Computed values

1. baddeleyite-type HfO2, Y(Hf)–Ta(Hf) pair, charge +1, spin 1/2, about C1 symmetry, nucleus: Hf with 7 O at 2.03 to 2.29 Å, 2.14 Å from the atom with the most spin: HSE (remark: the isotropic part lacks core polarization) isotropic ¹⁷⁷Hf hyperfine coupling a -17.8 MHz, axial ¹⁷⁷Hf hyperfine coupling b (A∥ = a + 2b) -0.80 MHz
2. C1 N4 Si2 in Aea2, No. 41, Re(C) center: r²SCAN with HSE06 band edges (remark: spin-orbit coupling matters here, and is left out; less sure for a partly filled d or f shell; the carriers may be the host's own; a charge may not be stable; the host's gap may be too narrow) transition level above valence band (-1/-2) 4.43 eV, transition level below conduction band (-1/-2) 1.34 eV
3. CO adsorbed on GaAs(100)-(2×2), ending in As dimers with one H each, coverage 0.78 per nm², intact: r²SCAN+rVV10 shortest nonbonded distance from adsorbate C to surface Ga 3.54 Å, largest change in C-O bond length on adsorption 0.001 Å
4. Al3Hf in I4/mmm, free-standing 0.62 nm diameter [100] nanowire, D022 structure, 7 atoms per repeat, as Al5Hf2: RPBE on rescaled r²SCAN geometries (remark: not checked against measurements; run without spin, though it may be magnetic) excess energy over the bulk crystal (0 K, surplus atoms referred to Hf metal) 1.251 eV/atom, excess energy per nominal surface area (0 K, surplus atoms referred to Hf metal) 1.78 J/m²
5. C2H4 on the clean bixbyite Y2O3(111) surface, molecular adsorption, coverage 0.52 nm⁻²: r²SCAN+rVV10 net Bader charge on the adsorbate -0.01 e, vacuum level shift on adsorption -0.13 eV
6. amorphous Ga-Zn oxide (Ga:Zn = 5:1), Ga atom (neighbours O at 1.88, 1.92, 1.96 and 1.97 Å; H at 1.68 Å; nearest metal Zn at 2.78 Å; 1.68 Å from the defect) at an O vacancy with one H 2.3 Å away (charge 0; as H on metal; the missing O was bonded to 3 Ga; the metals nearest to the vacant site are Ga at 1.8 Å, Ga at 2.0 Å, Ga at 2.2 Å, Ga at 3.1 Å and Zn at 3.4 Å): r²SCAN (remark: not checked against measurements; a learned potential made the glass; this method's Ga and In couplings were 30 to 70% too small in two measured radicals; the isotropic part lacks core polarization; this form is never the stable one in HSE06) isotropic ⁶⁹Ga hyperfine coupling -38.8 MHz, principal ⁶⁹Ga hyperfine value (smallest in size) -28.8 MHz, principal ⁶⁹Ga hyperfine value (middle in size) -42.8 MHz, principal ⁶⁹Ga hyperfine value (largest in size) -44.8 MHz
7. bixbyite In2O3 in Ia-3, No. 206, N(O)–Mo(In) pair, charge +2, C1 symmetry, local vibrational mode: the highest of 4 found about its light atoms, mainly a stretch of Mo-N: r²SCAN (remark: its lab check passed, but had no case like this) isotope shift of the harmonic wavenumber (¹⁵N in place of ¹⁴N at the defect's N) -25.9 cm-1
8. SrHfO3 perovskite with 1 W on Hf sites and 1 strontium vacancy per 8 f.u., lowest-energy config. found, stress = 0, SG P1, pseudocubic a ≤ b ≤ c: r²SCAN+rVV10 (remark: this method missed its lab check; the cell is polar, so this may be a frozen ferroelectric's response) soft-mode frequency along a 67 cm-1, soft-mode frequency along b 218 cm-1, soft-mode frequency along c 245 cm-1, soft-mode share of the ionic permittivity along a 0.14, soft-mode share of the ionic permittivity along b 0.09, soft-mode share of the ionic permittivity along c 0.07